When HfCu<sub>2</sub>Bi<sub>2</sub>O<sub>4</sub>S<sub>2</sub> (space group I4/mmm, No. 139) is calculated with r2SCAN meta-GGA, the closest Hf–O contact distance is 2.24 Å, the closest Bi–O contact distance is 2.29 Å and the closest Cu–S contact distance is 2.39 Å.
We ran r²SCAN+U+rVV10 on VNpTlBr<sub>6</sub> (space group P-31c, No. 163) and found that its closest V–Br contact distance is 2.66 Å, its closest Np–Br contact distance is 2.89 Å and its closest Tl–Br contact distance is 3.25 Å.